Ru1 Sc1 Zn1 Zr1 in F-43m, 99Ru Mössbauer resonance by r²SCAN -> Ru Mössbauer shift δ (w.r.t. Ru metal) 0.14 mm/s, nuclear quadrupole coupling constant of ruthenium 0.00 mm/s
C$_{14}$H$_{13}$NOS in P2$_1$ by HSE -> calculated direct band gap 3.99 eV, calculated E$_{gap}$ with SO coupling 3.98 eV
C14H13BN6ORuS in P-1 by r²SCAN+rVV10 -> electron band mass 22.00 m₀
As1 Rh1 Ti1 in F-43m by r²SCAN -> formation enthalpy -1.01 eV/atom
Ni1 P2 Zr1 in Pnma by r²SCAN -> avg. Im ε$_{inter}$ for λ from 800 to 2500 nm 31
litidionite (KNaCuSi$_4$O$_{10}$) by r²SCAN -> bulk elastic modulus 49 GPa
Mg5 Zn3 in P6$_3$/mcm by r²SCAN -> imaginary dielectric function ε$_2$ (interband only) at 3 eV 4.3, imaginary dielectric function ε$_2$ (interband only) at 5 eV 1.2
La2 Rh4 Zn3 in Cmce by r²SCAN -> lanthanum 5d density of states at the Fermi energy per eV per lanthanum atom 0.40, lanthanum 4f density of states at the Fermi energy per eV per lanthanum atom 0.045, rhodium 4d density of states at the Fermi energy per eV per rhodium atom 0.39, zinc 3d density of states at the Fermi energy per eV per zinc atom 0.010
Ni7 P4 Sr2 in Pmn2$_1$ by r²SCAN -> shortest Ni–P bond length 2.15 Å, shortest Sr–P bond length 3.05 Å
As1 Mg4 Pd3 in R-3m by r²SCAN -> imaginary dielectric function ε$_2$ (interband only) at 0.5 eV 73, imaginary dielectric function ε$_2$ (interband only) at 0.75 eV 41, imaginary dielectric function ε$_2$ (interband only) at 1 eV 24, imaginary dielectric function ε$_2$ (interband only) at 1.25 eV 18, imaginary dielectric function ε$_2$ (interband only) at 1.5 eV 20, imaginary dielectric function ε$_2$ (interband only) at 2 eV 18
Nb2 O15 Sr4 Ti3 in R-3m by r²SCAN -> avg. Bader charge (Sr) 1.64 e, avg. Bader charge (Ti) 2.35 e, avg. Bader charge (Nb) 2.90 e, avg. Bader charge (O) -1.29 e
Nb4AgGaC2 in P-6m2 by r²SCAN -> imaginary dielectric function ε$_2$ (interband only) at 3 eV 16, imaginary dielectric function ε$_2$ (interband only) at 5 eV 10